Simulation summary

WC gives Pd2NiIn (P4/mmm) a volume of 15 A^3/atom.
GGA-PBEsol predicts that TiV15 (Pm-3m) (remark: without LO-TO splitting) has a top zone-centre optical mode of 265 cm^-1.
r²SCAN gives TiAl3-type VPt3 a N(E) within ~0.2 eV of EF of 0.757 states/eV per atom, a Fermi-surface average of vF of 4.003 10⁵ m/s, a spin polarization around the Fermi energy of 42.67 %, a largest atomic spin magnetic moment of 1.326 μ_B and an atomic orbital magnetic moment (most magnetic element) of 0.050 μ_B. Experimentally, VPt3 (phase not stated) has an ordered moment of 1 μB (for V, 1.7 K, atomically ordered).
r²SCAN predicts that Ti4Mg3 (I4/mmm) has a volume of 19 A^3/atom.
r²SCAN gives Al3P2As (Immm) a volume of 17 A^3/atom.
MACE-MPA-0 (machine-learned potential) gives Mo3Co2Cu3 (R32) a wavenumber of the lowest-lying optical phonon at the Brillouin zone centre (negative if imaginary) of 102.8 cm^-1.
MGGAC gives ScNbMn2 (P4/mmm) a N(E) within ~0.2 eV of EF of 0.869 states/eV per atom, a spin polarization around the Fermi energy of -77.74 % and a largest atomic spin magnetic moment of 1.460 μ_B.
r²SCAN predicts that Ni3Ir2Si5 (C2/m) has an average distance from the Ni site to its first coordination shell of 2.523 Å.
PET-OMat-S (machine-learned potential) predicts that Mo2RhNi5 (Amm2) (remark: without LO-TO splitting) has a top zone-centre optical mode of 264 cm^-1.
HSE06 predicts that Na2NiPbO4 (P2/m) has a magnetic moment per atom of 0.2 Bohr magnetons per atom.
EAM (force field) gives Fe6PtPdAg2 (P4mm) (remark: doubtful: it relaxed to a cell whose proportions differ from the given one's by over 8%) a compression modulus of 141 GPa.
PET-OMAD-S (machine-learned potential) gives Pd3Au2Ga2 (C2/m) (-2% uniaxial strain parallel to [001]) (remark: doubtful: it relaxed to a cell whose proportions differ from the given one's by over 8%) an E_strained − E_unstrained of 1.718 meV atom⁻¹ and an applied uniaxial stress (σ > 0 for tension) of -1.390 GPa.
LDA gives CuAlSSe (I2_12_12_1) (biaxial ε∥ = +2%, (010) plane) a calculated VBM–CBM gap of 1.4 eV.
BEEF-vdW predicts that Ti2SnS3Se3 (P3m1) (-1.5% uniaxial strain parallel to [1-100]) has a N(E) within ~0.2 eV of EF of 0.197 states/eV per atom, an E_strained − E_unstrained of 1.786 meV atom⁻¹ and an applied uniaxial stress (σ > 0 for tension) of -1.496 GPa.
LDA predicts that BaLaTi2N5 (P4/mmm) (+1.5% strain along [001], no Poisson relaxation) has a N(E) within ~0.2 eV of EF of 0.610 states/eV per atom.
rSCAN gives TaTiCo2 (Pmmm) (P4/mmm order) a N(E) within ~0.4 eV of EF of 1.336 states/eV per atom.
r²SCAN predicts that KAsHf2O6 (Amm2) (at 6 GPa) has an electron band mass of 1.20 m_0.
HSE03 gives ordered Ga0.4Al0.6P0.2As0.8 (Imm2) (cell parameters taken from In2Al3PAs4) a calculated minimum direct energy gap of 1.458 eV.
r²SCAN gives FeNi2Au (R-3m) (biaxial ε∥ = +0.75%, (0001) plane) a N(E) within ~0.2 eV of EF of 0.833 states/eV per atom, a Fermi-surface average of vF of 3.786 10⁵ m/s, a spin polarization around the Fermi energy of -66.97 % and a largest atomic spin magnetic moment of 3.122 μ_B.
GGA-PBEsol gives VO2 (P21/c) an E_form of -2.4 eV atom⁻¹. As measured, it has a formation enthalpy of -715.5 kJ/mol (298 K).
SevenNet-0 (machine-learned potential) predicts that NiCu6Zn (P4/mmm) (biaxial ε∥ = +0.75%, (001) plane) has a volume of 12 A^3/atom.
LDA predicts that MoW3 (Cmcm) has a N(E) within ~0.2 eV of EF of 0.534 states/eV per atom.
MACE-MPA-0 (machine-learned potential) predicts that CoPt2Cu5 (I4/mmm) has an elastic stiffness c11 of 288.4 GPa, an elastic stiffness c12 of 41.42 GPa, an elastic stiffness c13 of 163.8 GPa, an elastic stiffness c33 of 220.2 GPa and an elastic stiffness c44 of 105.8 GPa.
PET-OMat-S (machine-learned potential) predicts that MgZn5 (P-62m) has an E_form of 0.0 eV atom⁻¹.